[r2SCAN] calcium diazide (No. 12): εs = 5.4
[r²SCAN+rVV10] LaCuGeTe3 (No. 63): εs = 64.1
[r²SCAN+rVV10] indium oxide chloride (No. 59): εs = 7.2
[r2SCAN] NaNO (P-1): εs = 6.5
[r²SCAN+rVV10] HgUO4 (No. 166): εs = 27.4
[HSE06] cesium silicofluoride (No. 225): εs = 5.7
[r2SCAN] zirconium bis(monohydrogen orthophosphate) (No. 110): εs = 7.3
[r²SCAN+rVV10] Zr5Ti9S28 (No. 12): εs = 68.8